Task: estimate the GGA-PBE result for YVCoAu in Amm2, orthorhombic.
Answer: energy of formation -0.05 eV/atom

Task: estimate the GGA-PBE result for Cu3Al in Pmmn (+1% biaxial strain in the (010) plane, other dimensions held).
Answer: density of states within about 0.2 eV of the Fermi level 0.335 states/eV per atom, energy relative to the unstrained cell 1.973 meV/atom and mean in-plane stress, positive in tension 2.898 GPa